[LAK on r2SCAN geometries] amorphous oxide of Ga and Zn in the atomic ratio 2:1, Zn atom (neighbours O at 1.97, 2.09, 2.12, 2.16 and 2.21 Å; nearest metal Zn at 2.82 Å; 2.71 Å from the defect) at an O vacancy holding two H (charge +1; as two H on metals; the missing O was bonded to 2 Ga and 2 Zn; nearest metals Ga at 2.2 Å, Zn at 2.4 Å, Ga at 2.4 Å, Zn at 2.6 Å and Ga at 3.6 Å) (remark: a learned potential made the glass; this form is never the stable one in HSE06): s-orbital spin population in the atom's PAW sphere = -0.002 electrons, p contribution to the atom's net spin in its projector augmented-wave (PAW) sphere = -0.002 electrons, d-orbital spin population in the atom's PAW sphere = 0.001 electrons
[r²SCAN] amorphous InGaZnO4 of low density (4.75 g/cm³), O atom (neighbours Zn at 1.98 Å (which has 4 O), In at 2.05 Å (5 O), In at 2.05 Å (2 O); 3.23 Å from the defect) at an O vacancy holding one H (charge 0; as H on metal; the missing O was bonded to 2 In and 1 Ga; nearest metals Ga at 1.8 Å, In at 2.0 Å, In at 3.0 Å, Zn at 3.1 Å and In at 3.8 Å) (remark: a learned potential made the glass; this form is never the stable one in HSE06): s-orbital spin population in the atom's PAW sphere = 0.006 electrons, p contribution to the atom's net spin in its projector augmented-wave (PAW) sphere = 0.101 electrons